Computed values

vdW-DF-C09 predicts that Y₂ZrCo₂(100) (Immm) (7.5 Å film) has a WF of 2.56 eV. r2SCAN+SOC gives Ta₂WCu(110) (P4/mmm) (6.9 Å film) a WF of 4.78 eV. DFT-PBEsol predicts that the (0001) surface of Ti3In2 (R-3m) (4.9 Å film) has a WF of 4.38 eV. DFT-r2SCAN gives a (110) film of Ta3Pt4 (about 7 Å thick, with Ti for the outermost Ta) a WF of 4.69 eV. DFT (LDA) gives CaFeIrP₂(100) (I-4m2) (7.8 Å film) (remark: doubtful: the cells may differ in a second way, such as a distortion that only some of them made, so their differences needn't come from the stated change) a WF of 4.16 eV. DFT-r2SCAN gives the (100) surface of MgYSc (P4/nmm) (8.4 Å film) a WF of 3.17 eV. DFT-PBEsol predicts that Ca₂Ir₂In(100) (P4/mbm) (6.9 Å film) has a WF of 3.08 eV. DFT-PBEsol predicts that Nb₂Co₃Zn₂(10-11) (R-3m) (10.7 Å film) has a WF of 3.58 eV. optPBE-vdW predicts that PuOsB₄(010) (Cmmm) (4.7 Å film) (remark: not the ground state) has a WF of 3.49 eV. r2SCAN+rVV10 gives a two-dimensional crystal of NiNb₂S₆ (C2/m) (1 layer) a WF of 5.81 eV. DFT-HSE06 gives the (11-20) surface of Ti3MoC4 (R-3m) (7.6 Å film) a WF of 4.05 eV. DFT-r2SCAN gives a (001) film of TaSn (about 11 Å thick, with Ge for the outermost Sn) a WF of 4.06 eV. HSE03 gives Ti₃CuZn₂(110) (P4/mmm) (7.8 Å film) a WF of 3.93 eV. DFT-PBEsol gives TiVCrMn(110) (F-43m) (8.2 Å film) a WF of 4.68 eV. HISS+SOC predicts that VWMo₂Si₈(010) (Cmm2) (7.8 Å film) has a WF of 4.57 eV. MS-PBEl gives ThPd₂Ge₂(100) (I4/mmm) (4.3 Å film) a WF of 4.28 eV. DFT-PBEsol gives Ca₅RhPd₄(110) (P4/mmm) (7.4 Å film) a WF of 3.41 eV. DFT-PBEsol predicts that Sr₃ZnIn(010) (Cmcm) (10.8 Å film) has a WF of 2.61 eV. WC predicts that Mg₃Y₃Au₂Cu(10-10) (P-62m) (19.6 Å film) has a WF of 2.59 eV. DFT-r2SCAN predicts that the (11-20) surface of BaAuZnIn (R3m) (4.5 Å film) has a WF of 3.32 eV. DFT (LDA) predicts that La₃Y₂(0001) (R-3m) (14.6 Å film) has a WF of 3.26 eV. DFT-r2SCAN predicts that Hf₂IrAl₃(10-10) (P6₃/mmc) (4.5 Å film) has a WF of 3.79 eV. r2SCAN+SOC gives TaPd(110) (P4/mmm) (9.8 Å film) a WF of 4.29 eV. DFT-HSE06 gives the (110) surface of Zr2TaFe (P4mm) (4.4 Å film) a WF of 4.06 eV.